Calculated properties

With r2SCAN, we obtain for Ba on C's site in 4H-SiC (P63mc) (4H polytype, hexagonal (h) C site, charge +2, 2 unpaired electrons) a distance from Ba to Si (the 4 nearest Si) of 2.75 Å and a stretching force constant between Ba and Si (the 4 nearest Si) of 7.0 eV/Å².